DFT results

4H-SiC (P63mc) with Be on 1.56% of the Si sites (7.6×10²⁰ cm⁻³) (periodic array of neutral dopants, site beside 4 C (hexagonal), at the undoped r2SCAN lattice, site symmetry 3m, no spin-orbit coupling) was studied in LAK on r²SCAN geometries (remark: not checked against measurements; another form is close in energy, and other methods may prefer it; its carriers are neither clearly free nor bound), where its CBM shift upon doping, with host-core alignment equals 0.073 eV, its fraction of spectral weight preserved at the conduction band edge equals 99 %, its projection of the CBM state onto Be equals 0.1 % and its minority-spin CBM minus majority-spin CBM equals 0.004 eV. The reaction Hf* + 4 F* + 4 Si(CH3)3(OCH3)(g) → Hf vacancy + Hf(OCH3)4(g) + 4 SiF(CH3)3(g) at a top Hf atom (originally bonded to 6 F) on HfF<sub>4</sub>(-111) (simulation cell with a 1.78 nm² cross-section parallel to the surface) was studied in rev-vdW-DF2//r²SCAN+rVV10 (remark: r2SCAN+rVV10 missed its lab check on which materials etch), where its overall ΔE per removed atom equals 2.11 eV. cleavage of SiH<sub>3</sub>N(CH<sub>3</sub>)<sub>2</sub>* into SiH<sub>2</sub>N(CH<sub>3</sub>)<sub>2</sub>* and H* on CsCl-structured RuSi(110) with Ru/Si termination and 7.2 preadsorbed Cl per nm² (0.97 nm² of surface per periodic cell) was studied in harmonic transition-state theory on r²SCAN+rVV10//rev-vdW-DF2 (remark: the same calculation in rev-vdW-DF2 missed its lab check on clean surfaces' barriers; the barrier may be too high, as the path starts above the reactants' lowest state; the surface itself rearranges; the layer rearranges into a higher form than its reference, and a lower one may exist; may be too fast, as any rise to the separated fragments isn't counted), where its log10 of the reactive sticking coefficient at 300 °C, neglecting site blocking by the layer equals 0.0. The etch step (*N)SiF3 + HF(g) → *NH + SiF4(g) (HF breaking the last Si-N back bond, with a neighbouring group of the surface as the proton's relay; once the site has reacted with 2 HF; the site also has a dative bond to *NH2) on amorphous Si<sub>3</sub>N<sub>4</sub> with NH<sub>2</sub> and NH surface densities of 4.3 and 4.3 nm⁻² (pentacoordinate Si, starting bonds 1.61/1.61/1.63 Å to F and 1.73/2.15 Å to N, dissociation of the 1.73 Å bond, 1.16 nm² per cell) was studied in rev-vdW-DF2//r²SCAN+rVV10 (remark: not checked against measurements; one patch of a glass that a learned potential made; one site of one small amorphous model; the surface is metastable, as it has a lower form), where its initial-state adsorption energy E<sub>ad</sub> (negative for binding) equals -0.85 eV.